Relaxed structures from a DFT study of interstitial Cu at the In core of the perfect 60° dislocation in InP (F-43m)

They can include metastable forms and reference structures, such as a clean host or a free molecule. Learned potentials proposed many of the starting structures, and made any amorphous part.

The defect in the dipole's cell (CuIn288P288, charge -1), relaxed in r2SCAN:
577
Lattice="19.6787 -20.5315 -0.9592 23.5939 20.5315 0.4259 0 0 16.707" pbc="T T T"
P 25.755 -0.447 -0.322
P 23.919 -3.852 -0.068
In 19.041 -2.974 -0.063
P 16.704 -3.885 0.04
In 26.312 -2.957 -0.037
P 21.697 -7.262 0.126
In 24.097 -6.411 0.104
P 31.6 -3.538 0.083
P 21.518 -17.53 0.207
In 23.973 -16.66 0.202
P 24.136 -14.09 0.224
In 26.581 -13.26 0.231
P 26.642 -10.67 0.195
In 21.764 -9.823 0.203
In 29.08 -9.811 0.227
P 29.125 -7.197 0.18
In 16.9 -6.424 0.207
In 31.549 -6.179 0.188
P 11.424 -0.631 0.241
In 16.785 -16.691 0.26
P 16.94 -14.134 0.335
In 19.331 -13.249 0.261
P 19.369 -10.691 0.262
In 14.615 -9.857 0.397
P 14.547 -7.326 0.408
In 34.245 -2.837 0.379
P 12.239 -10.721 0.537
In 12.062 -3.086 0.453
P 34.964 -0.356 0.542
In 37.437 0.431 0.547
In 9.824 -6.62 0.643
P 42.16 -0.466 0.566
P 7.41 -7.333 0.771
P 9.803 -4.13 0.801
P 37.985 2.951 0.757
In 5.361 -2.933 0.931
In 33.451 4.055 0.926
In 35.847 7.29 0.886
P 33.433 6.566 1.011
P 6.055 -0.448 1.138
In 1.331 0.466 1.098
In 31.016 10.679 1.116
In 8.581 0.385 1.163
P 9.217 2.902 1.193
P 31.074 3.25 1.177
In 28.651 7.378 1.234
P 28.609 9.9 1.242
In 11.795 3.613 1.276
P 11.773 6.265 1.252
P 26.305 6.43 1.338
In 14.189 7.218 1.321
P 14.208 9.835 1.254
P 21.487 9.811 1.349
In 16.649 10.679 1.322
In 23.888 10.689 1.32
P 23.954 13.247 1.347
P 16.733 13.259 1.315
In 26.346 14.155 1.307
P 16.855 2.957 1.45
In 26.448 3.884 1.404
P 19.116 6.388 1.39
In 21.522 7.251 1.387
In 19.181 14.099 1.36
P 19.414 16.657 1.417
P 26.549 16.704 1.393
In 21.868 17.548 1.428
P 14.919 -0.557 1.467
P 24.103 2.963 1.502
In 19.264 3.824 1.486
In 17.257 0.405 1.637
P 22.157 -0.46 1.736
P 29.315 -0.409 1.728
In 24.524 0.431 1.736
In 31.447 0.856 1.857
P 20.278 -3.851 2.042
In 22.658 -2.983 2.005
P 27.687 -3.792 2.058
In 15.495 -3.008 2.11
In 30.14 -2.862 2.105
P 25.373 -7.243 2.192
In 20.475 -6.402 2.209
In 27.792 -6.366 2.22
P 17.929 -17.569 2.339
In 20.346 -16.663 2.298
P 20.518 -14.102 2.343
In 22.933 -13.236 2.312
P 22.987 -10.668 2.29
P 30.284 -10.724 2.322
In 25.407 -9.819 2.275
P 18.101 -7.281 2.296
P 32.739 -7.15 2.3
In 15.79 -13.248 2.435
In 18.177 -9.83 2.354
In 35.216 -6.374 2.437
P 15.799 -10.706 2.475
In 13.356 -6.488 2.51
P 13.219 -3.966 2.52
P 35.41 -3.802 2.472
In 37.925 -2.98 2.546
In 11.043 -9.92 2.642
P 38.569 -0.474 2.634
P 11.011 -7.409 2.713
In 41.019 0.43 2.65
In 34.045 0.654 2.725
In 6.286 -6.444 2.879
In 8.776 -3.176 2.918
In 36.925 3.902 2.863
P 6.375 -3.908 3.001
P 34.537 3.144 3.009
P 37.001 6.435 2.963
In 32.255 7.359 3.123
P 2.471 -0.427 3.176
In 4.932 0.464 3.218
P 5.484 2.997 3.247
P 32.215 9.877 3.189
P 9.528 -0.733 3.284
In 7.992 3.797 3.276
In 29.926 4.056 3.289
P 8.107 6.384 3.282
P 29.858 6.569 3.305
In 10.572 7.187 3.333
In 27.442 10.733 3.343
In 13.011 10.759 3.328
In 13.553 0.257 3.428
P 13.136 2.842 3.388
P 15.449 6.373 3.427
In 25.115 7.28 3.429
P 17.863 9.807 3.415
P 25.065 9.831 3.408
In 20.284 10.666 3.435
P 20.369 13.229 3.445
P 27.478 13.271 3.387
In 22.785 14.112 3.441
P 27.646 3.018 3.499
In 15.551 3.785 3.504
P 22.732 6.396 3.482
In 17.875 7.233 3.466
P 23.019 16.668 3.507
In 25.436 17.594 3.49
P 20.515 2.969 3.596
In 22.898 3.841 3.577
P 18.537 -0.456 3.768
In 20.91 0.427 3.786
In 28.111 0.514 3.791
P 25.779 -0.456 3.853
P 23.938 -3.841 4.115
In 19.046 -2.973 4.109
In 26.351 -2.971 4.12
P 16.707 -3.884 4.216
P 21.707 -7.256 4.3
P 29.099 -7.183 4.31
In 24.11 -6.401 4.264
P 31.587 -3.557 4.259
P 21.521 -17.528 4.378
In 16.795 -16.687 4.44
In 23.975 -16.658 4.376
P 24.138 -14.088 4.398
In 26.583 -13.258 4.404
In 19.335 -13.246 4.438
P 19.373 -10.687 4.437
P 26.644 -10.669 4.367
In 21.77 -9.818 4.376
In 29.078 -9.798 4.391
In 16.895 -6.424 4.383
In 31.53 -6.203 4.363
P 11.422 -0.634 4.417
P 16.943 -14.13 4.513
In 14.612 -9.859 4.575
P 14.544 -7.327 4.585
In 12.06 -3.089 4.63
In 34.236 -2.875 4.554
P 12.236 -10.724 4.715
P 42.18 -0.469 4.716
In 37.499 0.432 4.745
In 9.823 -6.623 4.821
P 35.03 -0.406 4.783
P 7.409 -7.338 4.949
P 37.993 2.958 4.943
P 9.802 -4.133 4.978
In 5.359 -2.932 5.107
In 33.443 4.036 5.138
In 35.846 7.286 5.07
P 33.433 6.551 5.196
P 6.047 -0.446 5.316
In 8.573 0.384 5.34
In 1.345 0.468 5.262
In 31.014 10.674 5.295
P 9.215 2.899 5.37
P 31.081 3.186 5.365
P 11.776 6.252 5.432
In 28.665 7.342 5.413
P 14.21 9.83 5.432
P 28.615 9.872 5.415
In 11.795 3.605 5.455
P 26.31 6.418 5.513
In 14.189 7.214 5.499
P 21.482 9.813 5.526
In 16.651 10.671 5.497
In 23.882 10.692 5.499
P 16.736 13.25 5.483
P 23.951 13.25 5.526
In 19.181 14.096 5.533
In 26.341 14.162 5.482
P 14.916 -0.557 5.643
P 16.852 2.957 5.626
In 26.467 3.872 5.592
P 19.111 6.39 5.567
In 21.517 7.252 5.563
P 19.417 16.655 5.586
P 26.546 16.71 5.569
In 21.873 17.548 5.601
P 24.114 2.964 5.676
In 19.26 3.825 5.662
In 17.253 0.405 5.81
P 22.165 -0.457 5.906
P 29.34 -0.413 5.92
In 24.534 0.432 5.903
P 20.278 -3.849 6.218
In 22.657 -2.981 6.172
In 31.473 0.827 6.224
P 27.692 -3.797 6.255
In 15.494 -3.008 6.284
In 30.145 -2.872 6.294
In 25.408 -9.82 6.444
P 25.372 -7.244 6.362
In 20.473 -6.401 6.377
In 27.792 -6.372 6.365
P 17.945 -17.564 6.516
In 20.358 -16.659 6.474
P 20.523 -14.099 6.519
In 22.937 -13.234 6.487
P 22.988 -10.667 6.464
P 30.283 -10.728 6.485
In 18.177 -9.829 6.529
P 18.099 -7.281 6.47
P 32.737 -7.159 6.473
In 15.792 -13.246 6.614
In 35.218 -6.396 6.606
P 35.42 -3.83 6.636
P 15.799 -10.705 6.651
In 13.355 -6.489 6.689
P 13.218 -3.967 6.696
In 37.933 -2.99 6.721
In 11.041 -9.924 6.822
P 38.656 -0.498 6.791
In 41.081 0.432 6.812
P 11.011 -7.413 6.891
In 34.111 0.652 6.949
In 6.285 -6.443 7.053
In 8.775 -3.177 7.094
In 36.929 3.905 7.054
P 37.003 6.437 7.145
P 6.374 -3.906 7.177
P 34.544 3.148 7.216
In 32.251 7.35 7.308
P 2.46 -0.422 7.357
In 4.925 0.464 7.398
P 5.482 2.996 7.423
P 32.213 9.869 7.366
P 9.526 -0.733 7.459
In 7.99 3.795 7.452
In 29.96 4.005 7.517
P 8.105 6.382 7.456
P 29.864 6.528 7.486
In 10.571 7.183 7.505
In 27.439 10.737 7.503
In 13.01 10.752 7.505
In 13.553 0.258 7.607
P 13.135 2.843 7.568
P 15.449 6.374 7.606
In 17.874 7.235 7.646
In 25.116 7.274 7.603
P 17.861 9.81 7.596
P 25.065 9.828 7.58
In 20.282 10.668 7.614
P 20.365 13.233 7.623
P 27.477 13.274 7.556
In 22.782 14.116 7.62
P 27.657 2.995 7.681
In 15.55 3.785 7.682
In 22.899 3.844 7.747
P 22.731 6.397 7.654
P 23.016 16.673 7.687
In 25.434 17.597 7.668
P 20.515 2.97 7.768
P 18.532 -0.457 7.939
P 25.77 -0.454 8.031
In 20.902 0.428 7.951
In 28.118 0.483 7.992
P 23.917 -3.853 8.297
In 19.039 -2.974 8.282
In 26.313 -2.973 8.273
P 29.127 -7.207 8.441
In 24.09 -6.414 8.423
P 16.703 -3.886 8.391
P 31.609 -3.558 8.434
P 26.641 -10.674 8.539
In 21.765 -9.823 8.548
P 21.692 -7.262 8.472
In 31.553 -6.195 8.542
P 21.521 -17.528 8.559
In 16.808 -16.684 8.618
In 23.975 -16.66 8.554
P 24.137 -14.09 8.575
In 26.582 -13.263 8.579
In 19.338 -13.246 8.614
P 19.37 -10.689 8.613
In 29.08 -9.821 8.557
In 16.898 -6.425 8.561
P 11.42 -0.633 8.594
P 16.949 -14.129 8.689
In 34.262 -2.901 8.723
In 14.61 -9.862 8.753
P 14.546 -7.329 8.763
In 12.06 -3.088 8.806
P 12.235 -10.73 8.893
P 35.209 -0.488 8.885
P 42.169 -0.462 8.917
In 37.618 0.425 8.899
In 9.823 -6.622 8.997
P 7.408 -7.334 9.123
P 38.013 2.96 9.121
P 9.802 -4.131 9.154
In 5.359 -2.931 9.284
In 33.403 4.015 9.348
In 35.836 7.279 9.253
P 33.425 6.537 9.378
P 6.048 -0.445 9.492
In 8.576 0.385 9.517
In 1.337 0.468 9.451
P 9.215 2.902 9.547
In 31.013 10.678 9.469
P 31.072 3.109 9.604
In 11.794 3.612 9.634
P 11.772 6.264 9.614
In 28.651 7.368 9.563
P 14.207 9.833 9.614
P 28.609 9.892 9.576
P 19.114 6.39 9.744
P 26.31 6.41 9.683
In 14.189 7.217 9.678
In 21.52 7.251 9.74
P 21.485 9.813 9.702
In 16.649 10.676 9.679
In 23.885 10.692 9.673
P 16.73 13.255 9.669
P 23.951 13.25 9.701
In 19.177 14.097 9.713
In 26.343 14.159 9.657
P 26.546 16.708 9.746
P 14.918 -0.556 9.82
P 16.854 2.958 9.802
P 24.11 2.973 9.848
In 19.262 3.825 9.837
In 26.476 3.858 9.771
P 19.416 16.657 9.77
In 21.87 17.553 9.781
In 17.256 0.406 9.987
P 22.14 -0.459 10.075
P 29.332 -0.425 10.103
In 24.499 0.442 10.062
In 22.633 -2.98 10.348
In 27.742 -6.47 10.425
P 20.262 -3.855 10.393
P 25.329 -7.272 10.527
P 27.711 -3.831 10.453
In 15.495 -3.006 10.461
In 30.174 -2.844 10.464
P 22.973 -10.678 10.641
In 25.39 -9.846 10.614
P 18.103 -7.282 10.65
In 20.478 -6.405 10.56
In 31.49 0.748 10.628
P 17.941 -17.568 10.7
In 20.353 -16.664 10.656
P 20.518 -14.105 10.698
In 22.931 -13.244 10.664
P 30.276 -10.7 10.676
In 18.177 -9.831 10.707
P 32.738 -7.147 10.66
In 15.793 -13.248 10.79
P 15.8 -10.706 10.828
In 35.22 -6.378 10.798
P 35.415 -3.812 10.838
In 13.357 -6.486 10.864
P 13.219 -3.964 10.873
In 37.928 -2.98 10.899
In 11.044 -9.917 10.997
P 38.624 -0.487 11.025
In 41.055 0.429 11.02
In 34.174 0.581 10.95
P 11.013 -7.406 11.067
In 6.285 -6.442 11.23
In 36.917 3.897 11.229
In 8.776 -3.176 11.271
P 37.007 6.431 11.32
P 6.375 -3.906 11.353
P 34.55 3.101 11.382
P 2.463 -0.424 11.538
In 32.244 7.367 11.477
P 32.216 9.885 11.541
P 9.528 -0.733 11.636
In 4.927 0.464 11.576
P 5.484 2.998 11.602
In 7.991 3.798 11.631
In 29.935 4.102 11.638
P 8.106 6.388 11.635
P 29.837 6.611 11.648
P 13.137 2.845 11.744
In 10.568 7.198 11.69
In 27.442 10.733 11.681
In 13.012 10.764 11.688
P 27.478 13.272 11.732
In 13.555 0.259 11.784
P 15.451 6.374 11.783
P 22.735 6.397 11.831
In 17.877 7.235 11.823
In 25.121 7.275 11.773
P 17.863 9.81 11.774
P 25.067 9.828 11.755
In 20.285 10.669 11.79
P 20.366 13.233 11.8
In 22.783 14.116 11.796
In 25.434 17.595 11.845
P 20.514 2.97 11.946
P 27.671 2.987 11.852
In 15.553 3.786 11.859
In 22.898 3.842 11.925
P 23.015 16.673 11.864
P 18.534 -0.456 12.119
In 20.905 0.429 12.136
In 28.086 0.449 12.148
P 25.714 -0.414 12.199
P 23.886 -3.857 12.468
In 19.039 -2.973 12.463
In 26.237 -2.899 12.458
In 24.114 -6.411 12.623
Cu 28.167 -4.867 12.56
P 16.703 -3.885 12.569
P 31.616 -3.52 12.62
P 21.522 -17.53 12.739
In 23.976 -16.659 12.733
P 26.625 -10.662 12.722
In 21.765 -9.824 12.731
In 29.053 -9.797 12.744
P 21.709 -7.261 12.654
P 29.088 -7.102 12.67
In 16.899 -6.423 12.738
In 31.562 -6.161 12.725
In 16.791 -16.69 12.797
P 24.138 -14.088 12.754
In 26.583 -13.259 12.759
In 19.333 -13.249 12.792
P 19.37 -10.69 12.791
P 11.421 -0.631 12.771
P 16.943 -14.134 12.867
In 14.616 -9.856 12.929
P 14.547 -7.324 12.939
In 34.268 -2.808 12.909
In 12.061 -3.086 12.983
P 12.241 -10.718 13.068
P 42.171 -0.467 13.105
P 35.027 -0.361 13.149
In 37.473 0.418 13.107
In 9.824 -6.62 13.173
P 7.409 -7.331 13.3
P 9.803 -4.13 13.331
P 37.999 2.944 13.297
In 35.846 7.293 13.422
In 5.36 -2.932 13.461
In 33.431 4.045 13.493
P 33.437 6.563 13.541
In 1.338 0.466 13.632
In 31.433 0.79 13.583
In 31.014 10.682 13.646
P 6.05 -0.445 13.67
In 8.579 0.385 13.694
P 9.216 2.903 13.724
P 31.043 3.31 13.738
In 11.795 3.611 13.81
P 11.775 6.264 13.787
In 28.651 7.375 13.758
P 14.21 9.835 13.789
P 28.608 9.899 13.765
In 23.888 10.691 13.849
P 16.734 13.257 13.85
In 26.345 14.157 13.834
In 26.468 3.864 13.914
P 19.116 6.39 13.921
P 26.308 6.416 13.86
In 14.191 7.218 13.854
In 21.523 7.251 13.915
P 21.487 9.813 13.878
In 16.652 10.678 13.856
P 23.953 13.249 13.877
In 19.181 14.1 13.891
P 19.412 16.659 13.948
P 26.548 16.706 13.922
P 14.919 -0.556 13.997
P 16.855 2.958 13.98
P 24.107 2.972 14.029
In 19.264 3.825 14.016
In 21.867 17.549 13.96
In 17.258 0.406 14.166
P 22.142 -0.459 14.264
P 29.291 -0.382 14.293
In 24.501 0.441 14.279
In 22.635 -2.98 14.538
P 20.263 -3.856 14.573
P 27.716 -3.805 14.598
In 15.495 -3.006 14.64
In 30.169 -2.784 14.646
P 25.351 -7.258 14.733
In 20.477 -6.406 14.736
In 20.349 -16.664 14.831
In 22.931 -13.241 14.843
P 22.978 -10.673 14.822
P 30.275 -10.698 14.842
In 25.395 -9.833 14.814
P 18.102 -7.285 14.825
P 32.741 -7.143 14.832
P 17.935 -17.571 14.874
P 20.517 -14.105 14.875
In 18.175 -9.834 14.884
In 27.766 -6.429 14.857
In 15.782 -13.256 14.965
P 15.797 -10.712 15.004
In 13.357 -6.485 15.041
In 35.22 -6.365 14.971
P 35.409 -3.798 15.009
P 13.219 -3.963 15.05
In 37.921 -2.981 15.08
In 11.043 -9.917 15.172
P 11.012 -7.406 15.244
P 38.594 -0.484 15.19
In 41.031 0.428 15.192
In 33.705 0.626 15.226
In 6.286 -6.442 15.408
In 8.777 -3.175 15.448
In 36.887 3.878 15.389
P 6.376 -3.906 15.53
P 34.513 3.078 15.541
P 36.995 6.418 15.491
In 32.244 7.363 15.646
P 2.465 -0.426 15.717
P 32.215 9.882 15.717
P 9.53 -0.732 15.813
In 4.929 0.463 15.754
P 5.484 2.997 15.78
In 7.992 3.798 15.807
In 29.903 4.082 15.82
P 8.106 6.388 15.812
P 29.841 6.598 15.844
P 13.138 2.844 15.92
In 10.568 7.2 15.858
In 25.119 7.275 15.95
P 17.865 9.81 15.95
P 25.067 9.828 15.933
In 27.441 10.738 15.865
In 13.011 10.767 15.858
P 27.479 13.275 15.912
In 13.556 0.259 15.96
P 27.631 3.026 16.035
In 15.554 3.786 16.036
P 15.452 6.374 15.959
P 22.734 6.398 16.01
In 17.878 7.235 15.999
In 20.287 10.668 15.967
P 20.368 13.232 15.978
In 22.785 14.113 15.973
P 23.017 16.669 16.041
In 25.436 17.593 16.022
P 20.516 2.969 16.125
In 22.899 3.844 16.104
P 18.535 -0.457 16.299
In 20.905 0.427 16.322
In 28.095 0.519 16.31
